First-principles data

the reaction Rh(EtCp)(cod)* → Rh(cod)* + (EtCp)* on Rh(100), cod: 1,5-cyclooctadiene by harmonic transition-state theory on RPBE//rev-vdW-DF2 (remark: an adsorbed state has a lower form, perhaps behind a barrier; only an estimate, as no saddle converged; the reactant is unbound in this method, so this means little) => log₁₀ of the forward rate constant k$_{f}$ (s⁻¹) at 200 °C 5.5, log₁₀ of the forward rate constant k$_{f}$ (s⁻¹) at 300 °C 6.7, log₁₀ of the forward rate constant k$_{f}$ (s⁻¹) at 400 °C 7.5